When vacancy-mediated migration of Al in hexagonal MoC (P-6m2) (at a Mo lattice site with a paired Mo vacancy, rich limits bounded by the pure elements or by spontaneously forming vacancies, no competing compounds included) is calculated with optB86b-vdW on r2SCAN geometries (remark: the same calculation in r2SCAN missed its lab check; diffusion in real samples may be far faster), the activation energy of diffusion with equilibrium vacancies, Mo-rich is 8.34 eV and the activation energy of diffusion with equilibrium vacancies, C-rich is 7.89 eV.